DFT results

In the lab, Ti2InN (P63/mmc) shows a density of 6.54 g/cm³ (hexagonal, X-ray density).
Q: What does DFT (r2SCAN) give for Ti2InN MAX phase?
A: The G-modulus is 94.8 GPa, the Young's modulus is 235 GPa, the negative ratio of transverse to axial strain is 0.24, the ρ is 6.52 g/cm^3, the modulus of hydrostatic compression is 150 GPa and the universal elastic anisotropy index is 0.08.

Task: estimate the DFT (r2SCAN) result for Mn2Pd9Ag intermetallic [#123].
Answer: G-modulus 52.4 GPa, Young's modulus 142 GPa, negative ratio of transverse to axial strain 0.35, ρ 10.8 g/cm^3, modulus of hydrostatic compression 161 GPa and universal elastic anisotropy index 1.2

Q: What does r2SCAN+rVV10 give for Cs2Ag2Ni(SCN)6·2H2O [#14]?
A: The G-modulus is 5.9 GPa, the Young's modulus is 15.6 GPa, the negative ratio of transverse to axial strain is 0.33, the ρ is 3.03 g/cm^3, the modulus of hydrostatic compression is 12.3 GPa and the universal elastic anisotropy index is 1.9.

Q: What does DFT (r2SCAN) give for IrSe2F [#12]?
A: The G-modulus is 37.8 GPa, the Young's modulus is 97.8 GPa, the negative ratio of transverse to axial strain is 0.29, the ρ is 8.16 g/cm^3, the modulus of hydrostatic compression is 78.2 GPa and the universal elastic anisotropy index is 1.7.

Q: What does DFT (r2SCAN) give for the copper magnesium aluminum oxide CuMg30AlO32 [#123]?
A: The G-modulus is 127 GPa, the Young's modulus is 305 GPa, the negative ratio of transverse to axial strain is 0.20, the ρ is 3.72 g/cm^3, the modulus of hydrostatic compression is 168 GPa and the universal elastic anisotropy index is 0.21.

Q: What does DFT (r2SCAN) give for the indium molybdenum sulfide InMo6S8 [#148]?
A: The G-modulus is 19.9 GPa, the Young's modulus is 54.7 GPa, the negative ratio of transverse to axial strain is 0.37, the ρ is 5.65 g/cm^3, the modulus of hydrostatic compression is 70.0 GPa and the universal elastic anisotropy index is 8.3.

Task: estimate the r2SCAN+rVV10 result for BaLaS2F [#129].
Answer: G-modulus 17.3 GPa, Young's modulus 47.1 GPa, negative ratio of transverse to axial strain 0.36, ρ 4.64 g/cm^3, modulus of hydrostatic compression 55.9 GPa and universal elastic anisotropy index 3.1

Q: What does DFT (r2SCAN) give for ScCu2Zn intermetallic [#225]?
A: The G-modulus is 33.6 GPa, the Young's modulus is 91.7 GPa, the negative ratio of transverse to axial strain is 0.36, the ρ is 6.85 g/cm^3, the modulus of hydrostatic compression is 112 GPa and the universal elastic anisotropy index is 0.76.

Task: estimate the DFT (r2SCAN) result for La5Cu4P4O4Cl2 [#139].
Answer: G-modulus 44.3 GPa, Young's modulus 113 GPa, negative ratio of transverse to axial strain 0.28, ρ 5.94 g/cm^3, modulus of hydrostatic compression 84.4 GPa and universal elastic anisotropy index 0.44

Task: estimate the DFT (r2SCAN) result for Ga2Ge2O7 [#14].
Answer: G-modulus 56.2 GPa, Young's modulus 146 GPa, negative ratio of transverse to axial strain 0.29, ρ 5.02 g/cm^3, modulus of hydrostatic compression 112 GPa and universal elastic anisotropy index 0.24

Q: What does r2SCAN+U give for KZrVF7 [Pnna]?
A: The G-modulus is 26.5 GPa, the Young's modulus is 65.5 GPa, the negative ratio of transverse to axial strain is 0.23, the ρ is 3.72 g/cm^3, the modulus of hydrostatic compression is 38.1 GPa and the universal elastic anisotropy index is 1.8.

In experiments on Cr3Ga4 (C2/m), the density is 7.01 g/cm³ (Fe3Ga4 type, monoclinic, direct density measurement).
Q: What does DFT (r2SCAN) give for Cr3Ga4 intermetallic [#12]?
A: The G-modulus is 57.9 GPa, the Young's modulus is 138 GPa, the negative ratio of transverse to axial strain is 0.19, the ρ is 6.66 g/cm^3, the modulus of hydrostatic compression is 74.7 GPa and the universal elastic anisotropy index is 0.16.